Simulation summary

When TlTeI₃ [No. 1] is calculated with strained cells' levels (r²SCAN, without spin-orbit coupling), the DP constant for holes is 1.0 eV.